Within r²SCAN, Hf2Bi in C2/m is found to have a magnetic moment of 0.0 μB/atom.

Bi3TiF13 in Cmcm was studied in r²SCAN, where its volume per atom equals 16 A^3/atom.

Within r²SCAN, triclinic Ta4Bi10AgLaO28 in P1 is found to have a volume per atom of 15 A^3/atom.

orthorhombic V9Ca4C19 in Cmmm was studied in r²SCAN, where its theoretical electronic band gap equals 0.0 eV.

Cd2SbBr2 in P21 was studied in r²SCAN+D4, where its formation energy from the elements equals -0.7 eV atom⁻¹.

Nitrogen replacing oxygen (NO) in pseudowollastonite-type strontium metasilicate was studied in the study of a defect (r²SCAN, against HSE06's band edges), where its defect formation energy at mid-gap under the most favorable growth conditions equals 1.43 eV.

Within r²SCAN, rhombohedral Zr16BaC12O8 in R-3m is found to have a mass per unit volume of 5.66 g/cm³, a signed distance to the hull of all other phases (positive above) of 67 meV atom⁻¹, an atomisation energy per atom of 7.45 eV atom⁻¹ and a DOS at the Fermi level of 0.08 per eV per atom.

Within r²SCAN+rVV10, rhombohedral Pa3TlO8 in R-3m is found to have a formation energy from the elements of -3.5 eV atom⁻¹.

Within HSE06, YIrO4 in P21/c is found to have a theoretical electronic band gap of 1.2 eV.

Within r²SCAN, trigonal InNb6O11B2 in P-3m1 (face: (0 0 1)) is found to have a percentage area of the main crystallographic form in the equilibrium habit of 92 %, an equilibrium crystal shape (ECS) flatness of 21.93, an elongation of the equilibrium crystal habit of 1, a Wulff crystal sphericity of 0.28 and a proportion of the equilibrium crystal habit covered by {0001} faces of 92 %.

Within HSE06, Zr2SiO6 in I41/a is found to have a theoretical electronic band gap of 5.6 eV.

chalcopyrite-type zinc tin antimonide was studied in HSE06+D3, where its theoretical minimum vertical gap between the valence and conduction bands equals 0.78 eV, its mass per unit volume equals 5.89 g/cm³ and its signed distance to the hull of all other phases (positive above) equals -3 meV atom⁻¹. Experimentally, it has a band gap of 0.4 eV (chalcopyrite, 298 K) and a density of 5.752 g/cm³ (chalcopyrite, X-ray).

GdZn15GaGe15As24P8 in P1 was studied in HSE06, where its theoretical electronic band gap equals 1.2 eV.

tetragonal ZrMgLi2O4 in I-4m2 was studied in HSE06, where its formation energy from the elements equals -2.8 eV atom⁻¹.

Within r²SCAN, the (0001) surface of rhombohedral Sn3Zr9C8 in R-3m (remark: on (0001), next to Sn) is found to have an energy barrier for O2 dissociation from the molecularly adsorbed state (r²SCAN) of 0.24 eV and a dissociative chemisorption energy of O2 with fragments on neighbouring sites at the r²SCAN level of -3.79 eV.

triclinic TcTiZr3HfSe12 in P1 was studied in r²SCAN+rVV10, where its magnetic moment equals 0.0 μB/atom.

Within HSE06, tetragonal CdAgLiSiS4 in I-4 is found to have a theoretical minimum vertical gap between the valence and conduction bands of 3.51 eV.

antiperovskite SnBa3O in Pm-3m was studied in the RPA on formation and cohesion (on r²SCAN's orbitals) (remark: from white Sn), where its E_f (RPA) equals -1.62 eV atom⁻¹.

cubic Pt4EuGe12 in Im-3 was studied in r²SCAN, where its formation energy from the elements equals -0.4 eV atom⁻¹.

Within r²SCAN, hexagonal SnPt2Sb in P-6m2 is found to have a mass per unit volume of 12.74 g/cm³, a signed distance to the hull of all other phases (positive above) of -1 meV atom⁻¹, an atomisation energy per atom of 4.82 eV atom⁻¹ and a DOS at the Fermi level of 0.36 per eV per atom.

zinc-blende lanthanum mononitride was studied in r²SCAN, where its theoretical electronic band gap equals 1.5 eV.

Within r²SCAN+rVV10, the (0001) surface of Nb3Mo18Tc4S47 in P31m is found to have a surface energy of 0.2 J/m².

Within r²SCAN, monoclinic Ti2PtSr3O9 in C2/m is found to have a formation energy from the elements of -2.9 eV atom⁻¹.

Within r²SCAN, trigonal lithium metastannate (Li2SnO3) in P3_112 is found to have a volume per atom of 10 A^3/atom.